Task: estimate the DFT-r2SCAN result for the (11-20) face of sodium palladium carbide (Na2PdC2) (No. 164) (film thickness 4.5 Å).
Answer: E_surf 0.5 J m-2

Task: estimate the DFT-PBE result for GaAl2PAs2 (010) (No. 44) (film thickness 18.0 Å).
Answer: E_surf 0.7 J m-2

Task: estimate the DFT-PBEsol result for the (100) surface of Si3CGe2 (Imm2) (3.6 Å film).
Answer: E_surf 0.9 J m-2

When Fe (bcc, Im-3m) is measured, the mean surface energy is 2.1 J/m².
Task: estimate the DFT-PBE result for alpha-elemental iron (001) (film thickness 7.0 Å) (remark: doubtful: it includes the strain energy of another functional's geometry).
Answer: E_surf 2.6 J m-2

Task: estimate the PET-OMat-S (machine-learned potential) result for intermetallic NiFe (11-20) (No. 187) (film thickness 4.9 Å).
Answer: E_surf 2.4 J m-2

Q: What does DFT-PBEsol give for intermetallic AgCu4Al5 (010) (No. 8) (film thickness 6.1 Å)?
A: The E_surf is 1.4 J m-2.

Q: What does DFT-PBE give for β-tin(II) fluoride (001) (No. 19) (film thickness 12.4 Å) (remark: doubtful: it includes the strain energy of another functional's geometry)?
A: The E_surf is 0.3 J m-2.

Task: estimate the DFT-PBEsol result for ordered Ba0.5Ca0.5Si2 (110) (No. 20) (film thickness 13.0 Å).
Answer: E_surf 0.8 J m-2

Task: estimate the PET-OMAD-S (machine-learned potential) result for Ti2CSi (100) (No. 44) (film thickness 8.8 Å).
Answer: E_surf 2.3 J m-2

Task: estimate the DFT-PBEsol result for the (11-20) surface of PbSb2O6 (P-31m) (10.8 Å film) (remark: doubtful: it includes the strain energy of another functional's geometry).
Answer: E_surf 1.0 J m-2

Task: estimate the DFT-PBEsol result for the (001) surface of AgO4I (I41/a) (5.8 Å film).
Answer: E_surf 0.2 J m-2

Q: What does DFT (LDA) give for chromium monosilicide (001) (No. 198) (film thickness 9.1 Å) (remark: doubtful: it includes the strain energy of another functional's geometry)?
A: The E_surf is 2.6 J m-2.

Q: What does rigid-ion Morse (force field) give for the (100) surface of SrZrO3 (Pnma) (8.7 Å film)?
A: The E_surf is 1.9 J m-2.

Q: What does DFT-PBEsol give for scheelite-type lutetium vanadate (001) (film thickness 11.0 Å)?
A: The E_surf is 0.8 J m-2.

In experiments on SiC (hexagonal, P63mc), the mean surface energy is 3 J/m².
Task: estimate the non-SCC DFTB (tight binding) result for the (100) surface of SiC (Pmma) (9.0 Å film).
Answer: E_surf 0.9 J m-2

Q: What does DFT-PBE give for L12 TiPd3 (111) (film thickness 6.7 Å) (remark: doubtful: it includes the strain energy of another functional's geometry)?
A: The E_surf is 1.6 J m-2.

Task: estimate the PET-OMat-S (machine-learned potential) result for the (001) face of hafnium tantalum carbide (HfTa2C3) (No. 63) (film thickness 6.7 Å).
Answer: E_surf 1.4 J m-2

Q: What does WC give for the (0001) surface of ZnAg3 (P63/mmc) (11.6 Å film) (remark: doubtful: it includes the strain energy of another functional's geometry)?
A: The E_surf is 1.0 J m-2.

Q: What does DFT-PBE give for zinc-blende ZnS (110) (No. 216) (film thickness 3.8 Å)?
A: The E_surf is 0.3 J m-2.

Task: estimate the DFT-r2SCAN result for intermetallic Zr3Ga2 (100) (No. 127) (film thickness 7.3 Å) (remark: doubtful: it includes the strain energy of another functional's geometry).
Answer: E_surf 2.1 J m-2

Q: What does DFT (LDA) give for indium gallium zinc oxide (11-20) (No. 160) (film thickness 4.9 Å)?
A: The E_surf is 1.4 J m-2.

Q: What does WC give for the (11-20) surface of BaZrS3 (P3m1) (8.9 Å film) (remark: doubtful: it includes the strain energy of another functional's geometry)?
A: The E_surf is 0.2 J m-2.

Task: estimate the rev-vdW-DF2 result for the (100) face of platinum germanide (PtGe4) (No. 125) (film thickness 12.0 Å).
Answer: E_surf 1.0 J m-2

Q: What does DFT-PBEsol give for intermetallic MoPb2 (0001) (No. 181) (film thickness 10.1 Å)?
A: The E_surf is 0.2 J m-2.

Task: estimate the DFT-r2SCAN result for the (010) surface of MnFe2Co (Imm2) (8.1 Å film) (remark: doubtful: it includes the strain energy of another functional's geometry).
Answer: E_surf 2.3 J m-2

Task: estimate the r2SCAN+SOC result for ordered Hf0.5Ti0.5Ge (010) (No. 11) (film thickness 11.4 Å) (remark: doubtful: it includes the strain energy of another functional's geometry).
Answer: E_surf 1.6 J m-2

Task: estimate the DFT-PBE result for the (010) surface of W3GeSi5 (Fmm2) (6.9 Å film).
Answer: E_surf 2.3 J m-2

Task: estimate the DFT-PBE result for Ni6SiSe2 (100) (No. 107) (film thickness 7.1 Å) (remark: doubtful: it includes the strain energy of another functional's geometry).
Answer: E_surf 1.3 J m-2

Task: estimate the optB86b-vdW result for the (100) surface of Zr6CN5 (C2/m) (4.9 Å film) (remark: doubtful: it includes the strain energy of another functional's geometry).
Answer: E_surf 3.0 J m-2

Task: estimate the DFT-PBEsol result for ordered Zr0.5Hf0.5N (110) (No. 123) (film thickness 4.5 Å).
Answer: E_surf 1.7 J m-2

Q: What does DFT-PBE give for B20 cobalt monosilicide (001) (No. 198) (film thickness 8.8 Å) (remark: doubtful: it includes the strain energy of another functional's geometry)?
A: The E_surf is 1.9 J m-2.

Task: estimate the revPBE result for B2 SiRu (110) (film thickness 4.1 Å) (remark: doubtful: it includes the strain energy of another functional's geometry).
Answer: E_surf 1.6 J m-2